DFT results

Si(111) with H beyond one per top Si atom, the excess being 1.7 per nm², recoil ejection of H from the surface, outward normal impulse on an outermost hydrogen atom bound to 1 surface silicon atom, 1.15 nm² simulation cell at 0 K by HSE06 on r2SCAN geometries (remark: the same calculation in r2SCAN missed its lab check on differences between elements' cohesive energies) → energy required to fully detach neutral H without re-optimisation of any atomic positions 3.45 eV
p(2×2)-reconstructed Ge(100) slab (initially adsorbate-free, tilted dimers) with Br added at a surface density of 6.3 nm⁻², recoil ejection of GeBr from the surface, recoil group: whole GeBr, direction: outward normal, Ge-Ge bonds to surface: 3, depth of group's Ge below highest atom: 2.18 Å, cell: 1.28 nm², temperature: 0 K by PBEsol on r2SCAN geometries (remark: the same calculation in r2SCAN missed its lab check on differences between elements' cohesive energies) → energy to remove a neutral GeBr fragment to infinity without any relaxation 4.67 eV
hydroxylated monoclinic HfO2(-111), with 2.3 terminal OH, 2.3 bridging OH and 2.3 H2O per nm², recoil ejection of Hf from the surface, primary knock-on atom Hf, 2.31 Å deeper than the outermost atom, 6 Hf–O bonds to the slab, directed along the normal toward vacuum, 1.31 nm² cell, 0 K by PBEsol on r2SCAN geometries (remark: not checked against measurements) → energy required to fully detach neutral Hf without re-optimisation of any atomic positions 24.89 eV
initially clean Ru(0001) with 5.3 Cl atoms added per nm², recoil ejection of RuCl from the surface, kick along the outward normal to the group fragment of 1 Ru and 1 Cl as a whole with ligands that it shared with its neighbours, which has 9 Ru-Ru and 2 Cl-Ru bonds to the surface and whose Ru lies 1.96 Å below the highest atom, 0.76 nm² cell at 0 K by r2SCAN+rVV10 on r2SCAN geometries (remark: the same calculation in r2SCAN missed its lab check on differences between elements' cohesive energies) → frozen-atom removal energy (to take neutral fragment of 1 Ru and 1 Cl far away with every atom frozen) 9.09 eV
initially bare β-Si3N4(10-10), then modified (2 N replaced by 3 O: 6.0 per nm²), recoil ejection of SiO3 from the surface, kick along the outward normal to the group SiO3 as a whole with ligands that it shared with its neighbours, which has 1 Si-O and 3 O-Si bonds to the surface and whose Si lies 2.42 Å below the highest atom, 1.32 nm² cell at 0 K by r²SCAN (remark: not checked against measurements) → energy to remove a neutral SiO3 fragment to infinity without any relaxation 20.98 eV
hydroxylated α-Al2O3(1-102), with 4.1 terminal OH and 4.1 bridging OH per nm², recoil ejection of Al(OH) from the surface, outward momentum normal to the surface imparted to the entire Al(OH) moiety, attached via 5 Al–O bonds with its Al lying 2.26 Å beneath the topmost atom, 1.22 nm² simulation cell, 0 K by r²SCAN (remark: not checked against measurements) → energy to remove a neutral Al(OH) fragment to infinity without any relaxation 12.46 eV
initially bare Al(110), then modified (added Cl: 2.2 per nm²), recoil ejection of Cl from the surface, kick along the outward normal to the Cl atom, which has 1 Cl-Al bond to the surface and is outermost, 0.90 nm² cell at 0 K by r²SCAN (remark: this method missed its lab check on differences between elements' cohesive energies) → energy required to fully detach neutral Cl without re-optimisation of any atomic positions 3.79 eV
initially clean Mo(100) with 1.3 F atoms added per nm², recoil ejection of F from the surface, outermost F atom with 2 F-Mo bonds to the surface, recoil along the outward surface normal, 0.79 nm² cell, 0 K by PBEsol on r2SCAN geometries (remark: the same calculation in r2SCAN missed its lab check on differences between elements' cohesive energies) → energy required to fully detach neutral F without re-optimisation of any atomic positions 5.80 eV
α-cristobalite SiO2(101) with 4.9 F per nm², recoil ejection of F from the surface, kick 50° from the outward normal at a random open azimuth to the F atom, which has 1 F-Si bond to the surface and is outermost, 1.63 nm² cell at 0 K by PBEsol on r2SCAN geometries (remark: not checked against measurements) → energy required to fully detach neutral F without re-optimisation of any atomic positions 7.38 eV